Computed values

yttrium scandium aluminum nitride (YSc4AlN6) [P3m1] was studied in DFT (PBEsol), where its Hill-averaged shear modulus G_H equals 144.4 GPa, its isotropic Young's modulus in the Voigt–Reuss–Hill (VRH) scheme equals 351.6 GPa, its elastic stiffness coefficient c11 equals 399.6 GPa, its elastic stiffness coefficient c12 equals 119.5 GPa and its elastic stiffness coefficient c13 equals 98.50 GPa.
niobium vanadium molybdenum silicide (NbVMoSi) [Ama2] was studied in r²SCAN+SOC, where its density of states within about 0.4 eV of the Fermi energy equals 0.694 states/eV per atom.
A neutral Ag-on-Pd antisite in Mg4RhPd2Ag [R-3m] (32-atom cell, from the pure elements) was studied in revTPSS (remark: doubtful: it includes the strain energy of another functional's geometry), where its defect formation enthalpy ΔH_f equals 0.96 eV.
A neutral Ga vacancy in Ba3Zn4Ga2 [C2/m] (27-atom cell) was studied in HSE06 hybrid DFT, where its density of states within about 0.4 eV of the Fermi energy equals 0.691 states/eV per atom.
WNi3 intermetallic [I4/mmm] was studied in r2SCAN meta-GGA, where its E_form equals -0.04 eV atom⁻¹.
A (001)-oriented surface of potassium scandium titanium oxide (KScTi2O6) [C2/c] (t_film = 5.9 Å) was studied in r²SCAN+D3(BJ)-ATM, where its E_vac − E_CBM equals 2.07 eV.
A (0001) thin film of Ag4Cu intermetallic (≈11-Å-thick layer, film plane {111} in the underlying cubic frame) was studied in HISS, where its density of states within about 0.2 eV of the Fermi energy equals 0.232 states/eV per atom.
A neutral In-on-Sb antisite (site 2 of 3) in In5AlAs3Sb3 [P3m1] (36-atom cell) was studied in DFT (PBEsol) (remark: doubtful), where its cell spin magnetic moment equals 0.440 μB and its highest spin magnetic moment among all atomic sites equals 0.062 μB.
Pb3SnSe3Te [P4mm] was studied in HISS, where its computed minimum direct band gap equals 0.206 eV.
Within MACE-MPA-0 (machine-learned potential), CoNiAu2Sn8 intermetallic [I4/mmm] is found to have a Hill-averaged shear modulus G_H of 19.46 GPa, an isotropic Young's modulus in the Voigt–Reuss–Hill (VRH) scheme of 53.77 GPa, a highest phonon frequency at q = 0 for the cell used in the calculation of 157.8 cm-1, a NiAuSn4–CoAuSn4 mixing energy (P4/mmm endmembers as reference) of 0.890 meV per atom, a ν_H of 0.381 and a v_L (polycrystal) of 3.424 km s⁻¹.
a (100)-oriented PbB2Se4 surface [I422] (t_film = 3.7 Å) was studied in DFT (PBEsol), where its E_vac − E_CBM equals 4.42 eV.
Sc6RuCo intermetallic [I4/mmm] was studied in DFT (PBEsol) (remark: without LO-TO splitting), where its ω_max(Γ) equals 261 cm-1.
Within HSE06 hybrid DFT, Ca4SnGeTe6 [C2/m] (remark: doubtful: the cell and its end members may not have kept one structure) is found to have a Ca2SnTe3–Ca2GeTe3 mixing energy (Immm endmembers as reference) of 0.580 meV per atom.
Within r²SCAN+SOC, a (110)-oriented surface of YAu3Ga2 intermetallic [C2/m] (t_film = 8.5 Å) (remark: doubtful: it includes the strain energy of another functional's geometry) is found to have a γ_surf of 1.12 J/m^2.
Within DFT (PBEsol), Sn at the In position (Sn_In) in Y3Rh3In2 intermetallic [P63/mcm] (substitution level 1/8) is found to have a ΔE_sub of -0.26 eV.
A (010)-oriented surface of silver tin selenide (Ag2SnSe3) [Cmc21] (t_film = 7.3 Å) was studied in r2SCAN meta-GGA, where its valence band maximum below the vacuum level equals 5.59 eV.
Within HSE06 hybrid DFT, IrZn8 intermetallic [I4/mmm] (remark: doubtful: it includes the strain energy of another functional's geometry) is found to have an E_form of -0.09 eV atom⁻¹.
CaLa2Au6 intermetallic [P6/mmm] was studied in r2SCAN meta-GGA, where its crystal density equals 11.58 g cm⁻³, its mean nearest-neighbour (NN) spacing equals 2.914 Å, its unit-cell parameter a equals 8.204 Å, its lattice parameter c equals 3.689 Å and its mean bond length at the Au site for 3-fold coordination equals 2.735 Å.
Within DFT (PBEsol), W2ReMoSn2 [Cmcm] is found to have a v_L (polycrystal) of 4.608 km s⁻¹, a shear sound speed (polycrystalline) of 2.557 km s⁻¹ and a θ_D^el of 322.4 K.
Within DFT (PBEsol), vanadium molybdenum boride (V2MoB4) [Immm] is found to have an E_form of -0.73 eV atom⁻¹.
Within PBEsol+D3(BJ), the (11-20) surface of KBr3 [R-3m] (10.6 Å film) is found to have a computed minimum direct band gap of 1.808 eV.
Within DFT (PBEsol), a (010) thin film of gallium aluminum nitride (GaAl2N3) (~14 Å thick ({110} of the parent cubic lattice), outermost Al replaced by In) is found to have a mean nearest-neighbour (NN) spacing of 1.890 Å, a vertical distance between the top and bottom atoms of 12.70 Å and a nearest-neighbour separation between a substitutional atom and the host film of 2.037 Å.
lanthanum platinum gold germanide (La2PtAuGe4) [P-1] was studied in HSE06 hybrid DFT, where its computed bandgap equals 0.00 eV.
CoGa2 [I4/mmm] was studied in r²SCAN+rVV10, where its density of states within about 0.2 eV of the Fermi energy equals 0.523 states/eV per atom.
The (010) surface of Ag2Al [P21/m] (8.9 Å film) was studied in r2SCAN meta-GGA, where its density of states within about 0.2 eV of the Fermi energy equals 0.292 states/eV per atom.
Within r²SCAN+SOC, MgIr2Zn6 [R-3m] (remark: doubtful: it includes the strain energy of another functional's geometry) is found to have an E_form of -0.20 eV atom⁻¹.
Within r2SCAN meta-GGA, vanadium at the Hg position in cinnabar (mercury(II) sulfide) (substitution level 1/12) is found to have a cell spin magnetic moment of 3 μB and a highest spin magnetic moment among all atomic sites of 2.482 μB.
K at the Ba position (K_Ba) in BaCO3 (barium carbonate) [Ama2] (with 25% potassium) was studied in MS1, where its cell spin magnetic moment equals 1 μB and its highest spin magnetic moment among all atomic sites equals 0.095 μB.
A neutral Pd vacancy defect (Vac_Pd) in Rb2PdF3Br [Amm2] (28-atom supercell) was studied in r2SCAN meta-GGA, where its avg. 1NN radial relaxation around the defect (+ outward, − inward) equals 0.418 Å and its largest host-atom relaxation distance equals 0.854 Å.
As at the S position (As_S) (site 1 of 8) in hafnium zirconium niobium sulfide (Hf2ZrNbS8) [P3m1] (substitution level 1/24) was studied in PET-OMat-S (machine-learned potential) (remark: doubtful: it includes the strain energy of another functional's geometry), where its ΔE_sub equals 2.76 eV.
hafnium zirconium nitride (Hf6Zr2N) [Fm-3m] was studied in r2SCAN meta-GGA, where its computed bandgap equals 0.00 eV.
A (001)-oriented surface of hafnium nickel germanide (Hf3NiGe2) [Pnma] (t_film = 10.2 Å) was studied in HISS, where its density of states within about 0.2 eV of the Fermi energy equals 0.392 states/eV per atom.